Simulation summary

tetragonal Ba9 Ca2 Sr1 (space group #123), neutral interstitial O (Oᵢ), 24-atom cell, from the pure elements by r²SCAN (remark: doubtful: two programs disagree under PBEsol) -> ΔEf -5.4 eV
hexagonal Cu1 Na1 S1 (space group #194), neutral Na-on-Cu antisite (Na_Cu), 24-atom cell, from the pure elements by LDA (remark: doubtful: it includes the strain energy of another functional's geometry) -> ΔEf -0.6 eV
orthorhombic Al1 Ir2 Mg2 (space group #71), neutral Mg vacancy (V_Mg), 30-atom cell, from the pure elements by r2SCAN-L (remark: doubtful: it includes the strain energy of another functional's geometry) -> ΔEf 3.0 eV
tetragonal B1 Ir2 Zn2 (space group #127), neutral Ir vacancy (V_Ir), 40-atom cell, from the pure elements by SOGGA (remark: doubtful: it includes the strain energy of another functional's geometry) -> ΔEf 1.9 eV
cubic Rh7 V1 (space group #225), neutral vanadium vacancy (Vac_V), 32-atom cell, Rh-rich by HSE06 (remark: doubtful: it includes the strain energy of another functional's geometry) -> ΔEf 0.6 eV
PbCd5S6 (space group Pm), neutral S interstitial, 24-atom cell, from the pure elements by HSE06 (remark: doubtful: it includes the strain energy of another functional's geometry) -> ΔEf 2.3 eV
Sc5Pd4Au (space group P4/mmm), neutral Sc vacancy (site 2 of 3), 40-atom cell, from the pure elements by r2SCAN+SOC (remark: doubtful: it includes the strain energy of another functional's geometry) -> ΔEf 2.5 eV
orthorhombic ordered Zr₁.₂₅Ti₀.₇₅N (space group #25), neutral interstitial H (Hᵢ), 36-atom cell, from the pure elements by LDA (remark: doubtful: it includes the strain energy of another functional's geometry) -> ΔEf -1.0 eV
monoclinic Ba1 O12 Sr3 Zr4 (space group #6), neutral O vacancy (V_O) (site 1 of 8), 40-atom cell, from the pure elements by PBEsol -> ΔEf 6.7 eV
cubic Ag1 Co4 Nb1 (space group #216), neutral interstitial H (Hᵢ), 24-atom cell, from the pure elements by PBEsol -> ΔEf 0.2 eV
Au1 Co1 F6, neutral F vacancy (V_F) (site 2 of 3) in a sheet, 32-atom cell, from the pure elements by r2SCAN+rVV10 (remark: doubtful: it includes the strain energy of another functional's geometry) -> ΔEf 2.3 eV
NiZnAs (space group P4/nmm), neutral Ni interstitial, 24-atom cell, from the pure elements by OFR2 (remark: doubtful: it includes the strain energy of another functional's geometry) -> ΔEf 0.4 eV
tetragonal Al11 Ti5 (space group #99), neutral Al vacancy (V_Al) (site 5 of 7), 32-atom cell, Ti-rich by TM (remark: doubtful: it includes the strain energy of another functional's geometry) -> ΔEf 2.1 eV
trigonal Cd1 Ga2 O6 Si1 (space group #164), neutral Ga vacancy (V_Ga), 40-atom cell, from the pure elements by PBEsol -> ΔEf 7.9 eV
MgTiRh4Zn2 (space group P4/mmm), neutral Rh-on-Mg antisite, 32-atom cell, from the pure elements by GAM (remark: doubtful: it includes the strain energy of another functional's geometry) -> ΔEf 1.5 eV
cubic cobalt indate (space group #227), neutral In vacancy (V_In), 28-atom cell, from the pure elements by optB88-vdW (remark: doubtful: it includes the strain energy of another functional's geometry) -> ΔEf 3.1 eV